First-principles data

Within GW (G₀W₀@r2SCAN), Zn3MgS2Se2 (R3m) (+1% uniaxial deformation along [0001], cell otherwise fixed) is found to have a theoretical E_g^dir of 2.863 eV.
ZnAu2Sr2Si5 (Amm2) (+1% uniaxial deformation along [100], cell otherwise fixed) was studied in mBEEF, where its density of states within about 0.2 eV of the Fermi energy equals 0.360 states/eV per atom, its strain energy per atom equals 0.659 meV/atom and its uniaxial stress (tension positive) equals 1.028 GPa.
PdPtS2 (I4122) was studied in WC (remark: doubtful: it includes the strain energy of another functional's geometry), where its mixing energy relative to PtS and PdS in the P42/mmc structure equals -0.740 meV/atom.
Within hybrid DFT (HSE06), HfZnCu2Se4 (I-4) is found to have a formation enthalpy of -0.8 eV per atom.
Within hybrid DFT (HSE06), TaRhNiMn (I-4m2) (remark: doubtful: it relaxed to a cell whose proportions differ from the given one's by over 8%) is found to have a formation enthalpy of -0.4 eV per atom.
Within hybrid DFT (HSE06), Ti2ZrHfAs2 (I4mm) (10 GPa) is found to have a V/N of 16 Å³ per atom.
Within DFT (LDA), TlRbS5 (Cm) is found to have a formation enthalpy of -0.5 eV per atom.
BiRbFr2H3F3 (Fmm2) was studied in DFT (r2SCAN), where its formation enthalpy equals -1.4 eV per atom.
Within DFT-PBEsol, La2Ga2AlAs5 (I-4m2) is found to have a formation enthalpy of -0.4 eV per atom.
Within PET-OMat-S (machine-learned potential), PbCaNa2Cl6 (R3) is found to have a V/N of 28 Å³ per atom.
Within PET-OMat-S (machine-learned potential), CoMo2Ta3 (P4/mmm) is found to have a modulus of rigidity (Hill average) of 65.42 GPa, a modulus of elasticity (Hill average) of 178.1 GPa, an elastic stiffness constant C11 of 332.1 GPa, an elastic stiffness constant C12 of 164.9 GPa, an elastic stiffness constant C13 of 143.1 GPa and an elastic stiffness constant C33 of 363.8 GPa.
Within MACE-MPA-0+D3(BJ) (machine-learned potential), AlScY2N4 (Pmmm) (remark: without LO-TO splitting) is found to have a highest-frequency Γ mode without LO–TO splitting of 664 cm-1.